{"compound": "Ba2ZnO3", "space_group": "C2/c", "system": "Mn substituting for Zn, 1 in 4", "method": "PBEsol+DMFT", "largest local d moment surviving at long times in the paramagnet [μB]": 4.760, "largest instantaneous d-shell moment m_inst [μB]": 4.786}